Calculated properties

Yttrium at the hafnium position in HfNbTi$_3$C$_5$ in I4mm, No. 107 (1 in 5) was studied in r2SCAN+rVV10, where its D(E) averaged from about 0.4 eV below to about 0.4 eV above E$_F$ equals 0.197 states/eV per atom.